Calculations on monoclinic FeNi2Se4 [#12] (↑↑↓) with DFT-PBEsol yield an electronic density of states near the Fermi level (within about 0.4 eV) of 0.792 states/eV per atom, an electron spin polarization in an energy window around E_F of -2.63 %, a largest atomic spin magnetic moment of 0.913 μ_B and a relative energy ΔE (FM start = 0) of 3.958 meV per Fe atom. Calculations on monoclinic Ag5Te2Se [#15] (ε_biax = -2.4% in the (001) plane) with DFT (LDA) (remark: doubtful: the average over energy may be far from the value at the Fermi level itself, and can even change the other way) yield an electronic density of states near the Fermi level (within about 0.4 eV) of 0.348 states/eV per atom. Calculations on orthorhombic RuIr3O8 [#71] with DFT (r2SCAN) yield an electronic density of states near the Fermi level (within about 0.4 eV) of 0.463 states/eV per atom. Calculations on hexagonal TiPt6Ge6 [#191] with WC (remark: doubtful: the average over energy may be far from the value at the Fermi level itself, and can even change the other way) yield an electronic density of states near the Fermi level (within about 0.4 eV) of 0.653 states/eV per atom. Calculations on trigonal Pb3Au2Zn2P4 [#164] (strained +3.6% in shear between [11-20] and [0001]) with DFT (LDA) yield an electronic density of states near the Fermi level (within about 0.4 eV) of 0.211 states/eV per atom, an energy difference ΔE with respect to the unstrained lattice of 2.476 meV atom⁻¹ and a τ of 1.032 GPa. With DFT-PBEsol, we obtain for orthorhombic ScRhSi [#62] an electronic density of states near the Fermi level (within about 0.4 eV) of 0.481 states/eV per atom. With HSE12s, we obtain for orthorhombic GdScCu4 [#51] an electronic density of states near the Fermi level (within about 0.4 eV) of 0.541 states/eV per atom, an electron spin polarization in an energy window around E_F of 6.48 % and a largest atomic spin magnetic moment of 7.203 μ_B. With DFT (r2SCAN), we obtain for orthorhombic ordered CaNbSn0.5Ge0.5 [#63] (+1% [010] uniaxial strain, lateral dimensions fixed) an electronic density of states near the Fermi level (within about 0.4 eV) of 0.609 states/eV per atom, an energy difference ΔE with respect to the unstrained lattice of 0.684 meV atom⁻¹ and a uniaxial stress (+ tensile, − compressive) of 0.917 GPa. Calculations on monoclinic SnCd5SeTe5 [#6] (cell parameters taken from SnGe5SeTe5) with DFT-PBEsol yield an electronic density of states near the Fermi level (within about 0.4 eV) of 0.257 states/eV per atom. With DFT-PBEsol, we obtain for monoclinic La4IrO7 [#12] (at p = 8 GPa) an electronic density of states near the Fermi level (within about 0.4 eV) of 0.222 states/eV per atom. Calculations on orthorhombic La2BiTe [#67] (ε_biax = +0.75% in the (001) plane) with BEEF-vdW yield an electronic density of states near the Fermi level (within about 0.4 eV) of 0.737 states/eV per atom. Calculations on monoclinic Pd3TaTeSe7 [#6] (cell parameters taken from Pt3TaTeSe7) with r2SCAN+D3(BJ) yield an electronic density of states near the Fermi level (within about 0.4 eV) of 0.406 states/eV per atom. With DFT (LDA), we obtain for orthorhombic ordered VS0.5Se1.5 [#25] an electronic density of states near the Fermi level (within about 0.4 eV) of 0.611 states/eV per atom, an electron spin polarization in an energy window around E_F of -11.13 % and a largest atomic spin magnetic moment of 0.786 μ_B. Calculations on monoclinic C26H12Br4GaS14 [#11] (ε_biax = +0.8% in the (001) plane) with r2SCAN+D3(BJ) yield an electronic density of states near the Fermi level (within about 0.4 eV) of 0.056 states/eV per atom. With GAM, we obtain for trigonal TaCrFe4 [#164] (cell parameters taken from TaMoFe4) an electronic density of states near the Fermi level (within about 0.4 eV) of 1.049 states/eV per atom, an electron spin polarization in an energy window around E_F of 18.73 % and a largest atomic spin magnetic moment of 2.617 μ_B. Calculations on orthorhombic Ag3ZrSe4 [#42] with vdW-DF3-opt1 yield an electronic density of states near the Fermi level (within about 0.4 eV) of 0.632 states/eV per atom. With r2SCAN+rVV10, we obtain for rhombohedral Sc5Hf3N8 [#166] an electronic density of states near the Fermi level (within about 0.4 eV) of 0.197 states/eV per atom. With DFT-PBEsol, we obtain for orthorhombic CrRhNi2 [#22] (ε_biax = +2.4% in the (001) plane) (remark: doubtful: it relaxed to a cell whose proportions differ from the given one's by over 8%) an electronic density of states near the Fermi level (within about 0.4 eV) of 1.298 states/eV per atom, a largest atomic spin magnetic moment of 1.466 μ_B and a mean biaxial stress (tension positive) of 7.297 GPa. Calculations on cubic Mn4Co8ZnIn3 [#221] (ε_biax = -0.5% in the (110) plane) with DFT (r2SCAN) yield an electronic density of states near the Fermi level (within about 0.4 eV) of 0.901 states/eV per atom, an electron spin polarization in an energy window around E_F of -44.77 % and a largest atomic spin magnetic moment of 3.567 μ_B. With DFT (r2SCAN), we obtain for monoclinic In6NSb2PAs2 [#8] (ε_biax = +1.2% in the (001) plane) an electronic density of states near the Fermi level (within about 0.4 eV) of 0.114 states/eV per atom, an energy difference ΔE with respect to the unstrained lattice of 2.109 meV atom⁻¹ and a mean biaxial stress (tension positive) of 1.021 GPa. With DFT-PBEsol, we obtain for Ni8AuCoSn2 [P3m1] an electronic density of states near the Fermi level (within about 0.4 eV) of 1.169 states/eV per atom, an electron spin polarization in an energy window around E_F of -28.78 % and a largest atomic spin magnetic moment of 1.614 μ_B. With BEEF-vdW, we obtain for Ti6P3Se4S2 [C2/m] (on the lattice of Hf6P3Se4S2) an electronic density of states near the Fermi level (within about 0.4 eV) of 0.530 states/eV per atom. Calculations on Nb4AlN3 [P63/mmc] with r2SCAN+rVV10 yield an electronic density of states near the Fermi level (within about 0.4 eV) of 0.422 states/eV per atom. Calculations on Sn5S2Se4Te4 [P3m1] with HSE06+D3(BJ) yield an electronic density of states near the Fermi level (within about 0.4 eV) of 0.146 states/eV per atom.